First-principles data

We ran r²SCAN ΔSCF on a Zn atom (with a share of the trapped electrons; neighbours O at 1.94, 1.99 and 1.99 Å; nearest metal Ga at 2.55 Å; 1.75 Å from the defect) at an O vacancy (charge 0; the missing O was bonded to 1 In, 1 Ga and 2 Zn; nearest metals Ga at 1.6 Å, Zn at 1.8 Å, In at 2.2 Å, Zn at 2.6 Å and Ga at 3.5 Å) in low-density a-InGaZnO$_4$ (ρ = 5.53 g/cm³) (remark: not checked against measurements; a learned potential made the glass) and found that its ΔBE(Zn 2p) relative to the Zn mean in the defect-free film is -0.15 eV.